Simulation summary

Task: estimate the ωB97M-V//ωB97X-D3(BJ) result for the gas-phase dissociation PdCl2(PMe3) → PdCl(PMe3) + Cl (remark: not checked against measurements).
Answer: bond dissociation energy at 0 K 3.19 eV

Task: estimate the DFT (PBEsol) result for randomly distributed P_Rh substitutional defects in rhodium (Rh) [Fm-3m] (N_defects/N_sites = 2.9/100).
Answer: typical distance from P to the nearest P 4.19 Å, typical distance from P to the nearest Rh 2.48 Å and typical distance from Rh to the nearest Rh 2.65 Å

Q: What does PBEsol on rescaled r2SCAN geometries give for a freestanding 0.76 nm (110) film of copper (Cu) [Fm-3m] (6-monolayer film, J ∥ [1-10], 300 K) (remark: not checked against measurements)?
A: The ballistic conductance per width is 13.1 G₀/nm, the ballistic conductance per cross-sectional area is 1.35 ×10¹⁵ S/m², the ratio to the bulk's ballistic conductance per area is 1.14 and the ratio to the bulk's conductivity (at the same constant relaxation time) is 1.05.

Q: What does DFT (PBEsol) give for the anatase polymorph of TiO2 doped substitutionally with 2 La (for Ti) and interstitially with 2 H per 8 formula units (most stable of the configurations tested, unstressed P-1 structure, axes as in ideal anatase with a ≤ b) (remark: the same calculation in PBEsol on the r2SCAN+rVV10 structure missed its lab check; the anatase cell is partly reconstructed)?
A: The optical permittivity along a is 5.51, the optical permittivity along b is 5.13 and the optical permittivity along c is 4.90.

Task: estimate the rev-vdW-DF2//r2SCAN+rVV10 result for the reaction GaCl* + F* + HCl(g) → GaCl2* + HF(g) at a top Ga atom (originally bonded to 6 F) on sixfold-coordinated site on GaF3(01-12) (periodic surface cell, 2.01 nm² in area) (remark: not checked against measurements; a state may be metastable).
Answer: reaction energy of the ligand's uptake 0.14 eV

Task: estimate the r2SCAN+rVV10 result for the reaction Be (adatom) + Ga (top layer) → Be (top layer) + Ga (adatom) (an adatom's exchange into the top layer) on clean GaP(110) (1.25 nm² cell) (remark: not checked against measurements).
Answer: activation barrier (from an intermediate) 0.86 eV and reverse barrier (from an intermediate) 1.71 eV

Task: estimate the harmonic transition-state theory on optB88-vdW//rev-vdW-DF2 result for dissociation of H from adsorbed AlH2(N(CH3)2), leaving AlH(N(CH3)2)* with H* also adsorbed, at W(110) (remark: the same calculation in rev-vdW-DF2 missed its lab check on barriers).
Answer: log10 of the forward rate constant in s⁻¹ (200 °C) 12.5, log10 of the forward rate constant in s⁻¹ (300 °C) 12.6, log10 of the forward rate constant in s⁻¹ (400 °C) 12.7, log10 of the backward rate constant in s⁻¹ (300 °C, per site at unit coverages) 10.9 and log10 of the reaction probability per collision from the gas (300 °C) 0.0

Q: What does ωB97M-V//r2SCAN+rVV10 give for adsorbed AlCl3 on bare amorphous InGaZnO4 (adsorbed as the whole molecule, 0.86 per square nanometre) (remark: not checked against measurements; one small patch, and a learned potential made the glass)?
A: The adsorption energy (against half a free Al2Cl6 molecule) is -3.29 eV.

Task: estimate the DFT (PBEsol) result for Hf0.5Zr0.5O2:B (6.25 cat%) in the monoclinic P21/c phase with compensating V_O on 1.56% of sites (cell and ions relaxed to zero stress, single Hf15Zr15B2O63 SQS cell) (remark: not checked against measurements).
Answer: energy relative to the polar Pca21 phase -56.2 meV per formula unit

Task: estimate the r2SCAN meta-GGA result for interstitial Sn in a-SiCN:H with 39 at.% H (q = +1, midgap Fermi level, mean over the most stable site in each supercell) (remark: not checked against measurements; the glass is a bond-switching model).
Answer: solution energy (against bulk Sn) 2.58 eV and solution energy (against a free Sn atom) -0.54 eV

Q: What does r2SCAN+rVV10 give for the band of the Zr-O stretch of O bonded to Hf and Zr (mixed with the skeletal bend at Hf bonded to five O; skeletal bend at Zr bonded to three Cl and two O; one mode per cell) at the reacting site after the step Hf-O-H* + ZrCl4 → Hf-O-ZrCl3* + HCl (earlier: HfCl4 binds at O-H and loses Cl as HCl, then H2O replaces the grafted group's Cl with OH, releasing HCl (three times)) on (101)-oriented alpha-cristobalite SiO2 with 4.9 Q3 Si-OH surface sites per nm² (computational cell 1.6 nm² in area) (remark: the product may have lower forms; less sure, as it couples to atoms that were held)?
A: The share of the named motion in the band is 20 %.

Task: estimate the rev-vdW-DF2 result for MoHCp2 adsorbed on Si-terminated hexagonal MoSi2(10-11) (remark: the surface itself rearranges).
Answer: net Bader charge on the adsorbate -1.06 e, work function change on adsorption (one adsorbate per 1.78 nm²) -1.08 eV and highest harmonic wavenumber of the adsorbate 3149 cm-1